At the r2SCAN+rVV10 level, monoclinic C<sub>10</sub>H<sub>12</sub>IN<sub>3</sub>O<sub>6</sub>S in P2<sub>1</sub>/m shows a nitrogen 2p occupation number per atom of 3.9, a centre of gravity of the occupied N 2p states with respect to the top of the valence band of -5.43 eV, a sulfur 3p occupation number per atom of 1.5, a centre of gravity of the occupied S 3p states with respect to the top of the valence band of -6.86 eV, an iodine 5p occupation number per atom of 4.9 and a centre of gravity of the occupied I 5p states with respect to the top of the valence band of -1.79 eV.
At the DFT (r2SCAN) level, monoclinic Sc<sub>6</sub>Sb<sub>5</sub>Se in C2/m shows a scandium 3d occupation number per atom of 1.8, a Sc 3d-band center vs. E<sub>F</sub> (occupied states) of -2.65 eV, an antimony 5s occupation number per atom of 1.6, a Sb 5s-band center vs. E<sub>F</sub> (occupied states) of -9.73 eV, an antimony 5p occupation number per atom of 4.0 and a Sb 5p-band center vs. E<sub>F</sub> (occupied states) of -2.86 eV.
According to r2SCAN+rVV10, Ba3Te2S in Immm has a barium 5p occupation number per atom of 6.0, a centre of gravity of the occupied Ba 5p states with respect to the top of the valence band of -12.47 eV, a tellurium 5s occupation number per atom of 1.8, a centre of gravity of the occupied Te 5s states with respect to the top of the valence band of -9.29 eV, a tellurium 5p occupation number per atom of 5.4 and a centre of gravity of the occupied Te 5p states with respect to the top of the valence band of -0.99 eV.
At the DFT (r2SCAN) level, MgTaZn2 in P4/mmm shows a tantalum 5d occupation number per atom of 4.6, a Ta 5d-band center vs. E<sub>F</sub> (occupied states) of -2.25 eV, a zinc 3d occupation number per atom of 9.9 and a Zn 3d-band center vs. E<sub>F</sub> (occupied states) of -7.73 eV.
At the DFT (r2SCAN) level, orthorhombic TaNbVMo in Imm2 shows a molybdenum 4d occupation number per atom of 5.4 and a Mo 4d-band center vs. E<sub>F</sub> (occupied states) of -2.06 eV.
According to DFT (r2SCAN), tetragonal La<sub>2</sub>PdZn<sub>3</sub>Ge<sub>4</sub> in P-4m2 has a lanthanum 5d occupation number per atom of 2.3, a La 5d-band center vs. E<sub>F</sub> (occupied states) of -2.82 eV, a lanthanum 4f occupation number per atom of 0.2, a La 4f-band center vs. E<sub>F</sub> (occupied states) of -1.76 eV, a palladium 4d occupation number per atom of 9.3 and a Pd 4d-band center vs. E<sub>F</sub> (occupied states) of -3.29 eV.
At the DFT (r2SCAN) level, cubic LaAgAuSn in F-43m shows a lanthanum 5d occupation number per atom of 2.4, a La 5d-band center vs. E<sub>F</sub> (occupied states) of -2.92 eV, a lanthanum 4f occupation number per atom of 0.2, a La 4f-band center vs. E<sub>F</sub> (occupied states) of -2.33 eV, a silver 4d occupation number per atom of 9.8 and an Ag 4d-band center vs. E<sub>F</sub> (occupied states) of -5.23 eV.
At the DFT (r2SCAN) level, Ta2NiRh5 in Pbam shows a tantalum 5d occupation number per atom of 3.8, a Ta 5d-band center vs. E<sub>F</sub> (occupied states) of -3.44 eV, a nickel 3d occupation number per atom of 8.8, a Ni 3d-band center vs. E<sub>F</sub> (occupied states) of -2.00 eV, a rhodium 4d occupation number per atom of 8.2 and a Rh 4d-band center vs. E<sub>F</sub> (occupied states) of -3.13 eV.
According to r2SCAN+U, monoclinic Rb<sub>2</sub>NaUBr<sub>6</sub> in P2<sub>1</sub>/c has a rubidium 4p occupation number per atom of 6.0, a centre of gravity of the occupied Rb 4p states with respect to the top of the valence band of -11.37 eV, a uranium 6d occupation number per atom of 1.7, a uranium 5f occupation number per atom of 3.2, a centre of gravity of the occupied U 5f states with respect to the top of the valence band of -0.10 eV and a bromine 4p occupation number per atom of 5.5.
According to DFT (r2SCAN), tetragonal Y<sub>2</sub>Ni<sub>3</sub>CuP<sub>4</sub> in P-4m2 has an yttrium 4d occupation number per atom of 2.3, a nickel 3d occupation number per atom of 8.8, a Ni 3d-band center vs. E<sub>F</sub> (occupied states) of -2.77 eV, a copper 3d occupation number per atom of 9.7, a Cu 3d-band center vs. E<sub>F</sub> (occupied states) of -3.98 eV and a phosphorus 3p occupation number per atom of 3.8.
At the r2SCAN+rVV10 level, monoclinic C<sub>14</sub>H<sub>12</sub>F<sub>2</sub>O<sub>8</sub>Zn in C2/c shows a zinc 3d occupation number per atom of 9.9, a centre of gravity of the occupied Zn 3d states with respect to the top of the valence band of -4.99 eV, a hydrogen 1s occupation number per atom of 0.5, a centre of gravity of the occupied H 1s states with respect to the top of the valence band of -6.88 eV, a carbon 2p occupation number per atom of 2.6 and a centre of gravity of the occupied C 2p states with respect to the top of the valence band of -5.22 eV.
At the r2SCAN+rVV10 level, CsEuSiS4 in P212121 shows a sulfur 3p occupation number per atom of 4.7 and a centre of gravity of the occupied S 3p states with respect to the top of the valence band of -1.80 eV.